Calculated properties

1. α-cristobalite SiO2(101) with 2.4 OSiMe3 and 2.4 OH per nm², C atom (in a molecule with no bond to the surface; bonded to 2 H and 2 C) of intact adsorbed Si(nPr)(OMe)3, coverage 0.61 per nm²: HSE06 ΔSCF on r2SCAN+rVV10 geometries (remark: its lab check passed, but had no case like this; one of several forms of this termination) core-level C 1s binding energy (from the vacuum level of the adsorbate-free surface, calibrated to one measured line) 290.25 eV
2. amorphous InGaZnO4 with a surface OH density of 6.9 nm⁻², band of the antisymmetric W-F stretch of F bonded to W (one mode per cell) at the reacting site after the step O-H* + WF6 → O-WF5* + HF, lateral cell size 1.2 nm²: r2SCAN+rVV10 (remark: such values missed their lab check in r2SCAN+rVV10; one small patch, and a learned potential made the glass; the product may have lower forms) harmonic wavenumber 594 cm-1, harmonic wavenumber with D in place of H 588 cm-1
3. a-Ga-Zn-O (cation ratio Ga:Zn = 1:2), O atom (neighbours Ga at 1.92 Å (which has 5 O), Zn at 1.93 Å (4 O), Zn at 1.95 Å (4 O), Zn at 2.39 Å (5 O)), undefected host, quenched structure no. 1, broadening width 1 eV, energies corrected to reproduce the experimental peak in ZnO: r2SCAN with a full core hole (remark: such values missed their lab check; a learned potential made the glass) onset of the O K-edge absorption (where the cross-section reaches 0.25 Mb) 532.40 eV, centroid of the O K-edge absorption (over 528 to 548 eV) 538.69 eV, peak energy of the O K-edge absorption (1st of 2 peaks) 534.1 eV, peak energy of the O K-edge absorption (2nd of 2 peaks) 545.5 eV
4. free-standing (110) slab of tetragonal (P42/nmc) ZrO2 with 6 cation layers, indices referred to a 3.6 × 3.6 × 5.2 Å cell, 1 × (2 N substituting for 3 O) per 26 Å² surface cell on each side: PBEsol on r2SCAN+rVV10 geometries (remark: not checked against measurements; it may have no barrier to the lower form; only metastable) magnitude of the difference between its faces' vacuum levels 0.01 eV
5. magnesium-doped germanium (Fd-3m) with a substitutional dopant concentration of 6.8×10²⁰ cm⁻³ (1.56 at.%), periodic charge-neutral doping, pristine r2SCAN lattice constants, SOC not included, using the L-valley conduction band edge: TASK on r2SCAN geometries (remark: the same calculation in HSE06 missed its lab check; the band edge that is followed isn't the host's outermost in this method) calculated change in the band gap on doping (between the host-like band edges) -0.135 eV
6. ferroelectric Pca21-phase Hf0.5Zr0.5O2 with uncompensated V_O (1.56% of O sites), (111) thin film, in-plane biaxial strain -2%, one Hf16Zr16O63 quasirandom supercell, homogeneous ferroelectric switching along the polar/spacer layer-exchange path: HSE06 on r2SCAN+rVV10 geometries (remark: not checked against measurements) switching barrier 39.1 meV per formula unit
7. gaseous MnCp(CO)(N2), name: carbonyl(cyclopentadienyl)(dinitrogen)manganese: binary-encounter-Bethe (BEB) theory on G0W0 levels//ωB97X-D3(BJ) (remark: not checked against measurements; a ground state's spin is unsure) electron-impact ionization rate coefficient (Maxwellian electrons, kT = 2 eV) 1.2e-15 m³/s, electron-impact ionization rate coefficient (Maxwellian electrons, kT = 3 eV) 6.4e-15 m³/s, electron-impact ionization rate coefficient (Maxwellian electrons, kT = 5 eV) 3.3e-14 m³/s, electron-impact ionization rate coefficient (Maxwellian electrons, kT = 10 eV) 1.5e-13 m³/s
8. an O dangling bond (backed by one Si) with added F near the interface of SiO2 on Si(001), 4.0 Å into the amorphous SiO2 from interface 1: TASK (remark: one site in one model; a lower structure may be missing; the passivant doesn't stay bonded at the defect; the defect moves or rebonds away from this site; the same calculation in HSE06 missed its lab check) transition level above valence band of Si (-1/-2) 0.39 eV
9. β-Si3N4(0001) with a mixed termination of 6.0 NH and 6.0 Cl per nm², etch step (*N)SiCl3 + HF(g) → *NH + SiCl3F(g) (HF breaking the last Si-N back bond; once the site has reacted with 2 HCl), periodic slab with a lateral area of 1.50 nm²: HSE06-D3(BJ)//r2SCAN+rVV10 with a CCSD(T) cluster correction (remark: r2SCAN+rVV10 missed its lab check on barriers; a higher saddle may lie on the way; includes the strain of a crowded layer) activation barrier (from the adsorbed state) 1.00 eV, transition-state energy (relative to the separated reactants) 0.82 eV, reverse barrier (from the adsorbed products) 2.80 eV, overall barrier (largest rise from any state to a later one, desorption included) 1.00 eV
10. Hf0.5Zr0.5O2 in the polar orthorhombic Pca2_1 structure with Se substituted on 6.25% of the anion sites, no applied stress, random alloy modelled by one Hf16Zr16O60Se4 SQS, single-domain, axis convention: 1 the longest axis, 3 parallel to P on the fluorite-referenced branch: PBEsol (remark: not checked against measurements) piezoelectric constant d33 1.7 pm/V, piezoelectric constant d31 2.0 pm/V, piezoelectric constant d32 -11.4 pm/V, piezoelectric constant d15 -3.9 pm/V, piezoelectric constant d24 14.4 pm/V, piezoelectric constant d33,f of a clamped film (along c) -2.55 pm/V
11. a-InGaZnO (In:Ga:Zn = 2:1:2), In atom (bonded to 6 O; 3.70 Å from the defect) at an O vacancy with one H 2.1 Å away (charge -1; as H on metal; the missing O was bonded to 3 In and 1 Zn; the metals nearest to the vacant site are Zn at 1.7 Å, In at 1.7 Å, In at 2.1 Å, In at 2.6 Å and Zn at 3.6 Å): r²SCAN (remark: such values missed their lab check, which had only other elements; a learned potential made the glass; it may ionize in a larger cell; metals trap two of the electrons, and in HSE06 such forms are almost never as stable as charge +1) quadrupole coupling C_Q of ¹¹⁵In 191 MHz, field-gradient asymmetry η 0.17
12. pristine (010) facet of β-phase Ga2O3, Si atom (in Cl4Si2; bonded to 2 Cl and Si, and to O of the surface; Si-Cl 2.04 Å, Si-Si 2.36 Å, Si-surface O 1.60 Å) of reacted Si2Cl6 (split into Cl4Si2 (on O) and 2 × Cl (on Ga)), adsorbed at a surface density of 0.73 × 10¹⁴ per cm²: r2SCAN+rVV10 (remark: the surface is metastable, as it has a lower form; other products may be lower) height above the adsorbate-free surface's top heavy atom 2.5 Å